First-principles data

When a (101) slab of YMnRuSi2 (I-4m2, No. 119) (top layer half a layer of Y, then Mn and, on the other side, top layer half a layer of Y, then Ru) is calculated with r2SCAN meta-GGA, the mean surface energy is 2.20 J/m² and the mean tensile surface stress averaged over directions is 0.6 N/m.
We ran r2SCAN+rVV10 on a (0001) slab of WMo2Se2S4 (P3m1, No. 156) (top layer S, then W, S and S and, on the other side, top layer Se, then Mo, Se, S and Mo) and found that its mean surface energy is 0.20 J/m², its cleavage energy is 24.6 meV/Å² and its mean tensile surface stress averaged over directions is 0.0 N/m.
We ran r2SCAN meta-GGA on the (10-10) surface of BaCu2GeS4 (P3121) (ending in S over Cu, S and BaGe and, on the other side, ending in S over Ge) and found that its mean surface energy is 0.57 J/m² and its mean tensile surface stress averaged over directions is 0.2 N/m.
We ran r2SCAN meta-GGA on the (20-1) surface of La3Co2Ga3 (C2/m) (ending in La over LaGa and, on the other side, ending in LaGa over Co) and found that its mean surface energy is 0.98 J/m² and its mean tensile surface stress averaged over directions is 0.6 N/m.
We ran r2SCAN meta-GGA on the (111) surface of Ni2ZrAl (Fm-3m) (ending in Ni over Al and, on the other side, ending in Zr over Ni) and found that its mean surface energy is 2.09 J/m² and its mean tensile surface stress averaged over directions is 4.6 N/m.
We ran r2SCAN meta-GGA on the (100) surface of Nb3Cr3N (Fd-3m) (ending in Cr2N2 over 2 Cr and, on the other side, ending in 2 Cr over Nb) and found that its mean surface energy is 2.78 J/m² and its mean tensile surface stress averaged over directions is 0.3 N/m.
When the (001) surface of AgCuCdGeSe4 (I-4) (ending in half a plane of AgCu over 2 Se) is calculated with r2SCAN+rVV10, the mean surface energy is 0.55 J/m² and the mean tensile surface stress averaged over directions is 0.3 N/m.
When a (0001) slab of BiInS2 (R-3m, No. 166) (top layer half a layer of S, then In and, on the other side, top layer half a layer of S, then Bi) is calculated with r2SCAN+rVV10, the mean surface energy is 0.98 J/m² and the mean tensile surface stress averaged over directions is 0.0 N/m.
We ran r2SCAN+U on the (01-12) surface of WMoF6 (R-3) (ending in half a plane of F over 2 F and WMo) and found that its mean surface energy is 0.83 J/m², its filled surface states above valence top is 0.19 eV, its empty surface states below conduction bottom is 2.09 eV and its mean tensile surface stress averaged over directions is 0.5 N/m.
We ran r2SCAN+rVV10 on a (110) slab of CdSnSbP (Cc, No. 9) (top layer half a layer of Sb, then Cd and, on the other side, top layer half a layer of Sb, then Cd, Sb and Sn) and found that its mean surface energy is 0.63 J/m² and its mean tensile surface stress averaged over directions is 1.7 N/m.
We ran r2SCAN meta-GGA on the (100) surface of Sc2RuIn (P4/mmm) (ending in 2 Sc over RuIn and, on the other side, ending in RuIn over 2 Sc) and found that its mean surface energy is 1.86 J/m² and its mean tensile surface stress averaged over directions is 0.9 N/m.
When a (010) slab of Co5Si (Pmmn, No. 59) (top layer CoSi, then 2 Co and, on the other side, top layer 2 Co, then 2 Co) is calculated with r2SCAN meta-GGA, the mean surface energy is 2.22 J/m² and the mean tensile surface stress averaged over directions is 1.9 N/m.
We ran r2SCAN meta-GGA on a (110) slab of YTi2Al4 (I4/mmm, No. 139) (top layer YAl2, then Al and, on the other side, top layer Al, then 2 Ti) and found that its mean surface energy is 1.62 J/m² and its mean tensile surface stress averaged over directions is 1.8 N/m.
When a (100) slab of Co21Ge2B6 (Fm-3m, No. 225) (top layer B, then 2 Ge and, on the other side, top layer 4 Co, then 4 Co and Co5B4) is calculated with r2SCAN meta-GGA, the mean surface energy is 2.30 J/m² and the mean tensile surface stress averaged over directions is 0.9 N/m.
We ran r2SCAN meta-GGA on a (10-11) slab of Ti2ZnC MAX phase (top layer Ti, then C and, on the other side, top layer Zn, then Ti and C) and found that its mean surface energy is 1.92 J/m² and its mean tensile surface stress averaged over directions is 0.7 N/m.
We ran r2SCAN meta-GGA on a (001) slab of ordered NbW0.25Mo0.75 (P4/mmm, No. 123) (top layer Nb, then Mo, Nb, Mo, Nb and W and, on the other side, top layer Mo, then Nb and W) and found that its mean surface energy is 3.40 J/m² and its mean tensile surface stress averaged over directions is 1.8 N/m.
We ran r2SCAN+rVV10 on a (100) slab of C14H12N4PbS2 (Pc, No. 7) (top layer S (out of HS), then half a layer of C, N and Pb and, on the other side, top layer H, then half a layer of C, N, H (out of HS) and C) and found that its mean surface energy is 0.22 J/m², its filled surface states above valence top is 0.20 eV and its mean tensile surface stress averaged over directions is 0.0 N/m.
We ran r2SCAN meta-GGA on the (0001) surface of Ho2In (P63/mmc) (ending in Ho over HoIn and, on the other side, ending in HoIn over Ho) and found that its mean surface energy is 1.18 J/m² and its mean tensile surface stress averaged over directions is 1.1 N/m.
When a (10-17) slab of Ba6SnNb4O18 (R-3m, No. 166) (top layer half a layer of O, then Sn and, on the other side, top layer half a layer of O, then NbO2, 2 O and Nb) is calculated with r2SCAN meta-GGA, the mean surface energy is 1.00 J/m², the filled surface states above valence top is 0.34 eV, the empty surface states below conduction bottom is 0.14 eV and the mean tensile surface stress averaged over directions is 0.8 N/m.
We ran r2SCAN meta-GGA on the (001) surface of ErPt2Si2 (P4/nmm) (ending in Pt over 2 Si and, on the other side, ending in Er over Si) and found that its mean surface energy is 1.92 J/m² and its mean tensile surface stress averaged over directions is 1.2 N/m.
When a (001) slab of BaPd2Bi2 (P21/m, No. 11) (top layer Pd, then 2 Bi and, on the other side, top layer Ba, then Bi) is calculated with r2SCAN+rVV10, the mean surface energy is 0.96 J/m² and the mean tensile surface stress averaged over directions is 0.1 N/m.
When a (101) slab of Cu2MgO4 (I41/a, No. 88) (top layer half a layer of O, then MgO and, on the other side, top layer half a layer of O, then O and Cu3O2) is calculated with r2SCAN meta-GGA, the mean surface energy is 1.71 J/m² and the mean tensile surface stress averaged over directions is 0.3 N/m.
When a (001) slab of ScVPt2Sn2 (Pmn21, No. 31) (top layer half a layer of Pt, then ScVSn2 and, on the other side, top layer half a layer of Pt, then Pt) is calculated with r2SCAN meta-GGA, the mean surface energy is 1.63 J/m² and the mean tensile surface stress averaged over directions is 1.0 N/m.
We ran r2SCAN meta-GGA on a (011) slab of Ca2RhCuGa (Imm2, No. 44) (top layer Ca, then Cu and, on the other side, top layer Ca, then Rh) and found that its mean surface energy is 0.96 J/m² and its mean tensile surface stress averaged over directions is 1.1 N/m.